Calculated properties

formula; space group; theory; result
Yb2ScTaO6; P21/c; r2SCAN meta-GGA; "Yb 5d electron count per atom (filled states) 0.9; VBM-referenced center of mass of the occupied Yb 5d partial DOS -6.40 eV; Yb 4f electron count per atom (filled states) 13.7; VBM-referenced center of mass of the occupied Yb 4f partial DOS -0.09 eV; Sc 3d electron count per atom (filled states) 1.2; VBM-referenced center of mass of the occupied Sc 3d partial DOS -6.27 eV"
Pr2CuO4; Cmce; r2SCAN meta-GGA; formation energy -2.7 eV/atom